DFT results

* Ag7Al (space group P-1), neutral Ag interstitial, 24-atom cell, Ag-rich: r²SCAN+D3(BJ) formation energy 2.4 eV
* Pb₆S₅Te (space group C2/m), neutral V_Pb defect (site 1 of 2), 36-atom supercell, referenced to the pure elements: DFT-LDA formation energy 2.1 eV
* ordered Ga₀.₂Al₀.₈P₀.₂Sb₀.₈ (space group Cm), neutral V_Al defect (next to 4 Sb), 30-atom supercell, referenced to the pure elements: SevenNet-l3i5 (machine-learned potential) formation energy 1.4 eV
* Rh₂Pd₇ (space group P3̄1m), neutral Pd_Rh defect, palladium-rich, 27 atoms/cell: r2SCAN meta-GGA formation energy 0.1 eV